HfRh2Al [Fm-3m] was studied in PBEsol, where its mean atomic volume equals 15.1 A^3/atom. Within optPBE-vdW, GaCuTi4N2 [P-6m2, no. 187] is found to have a density of states within about 0.2 eV of the Fermi energy of 0.624 states/eV per atom.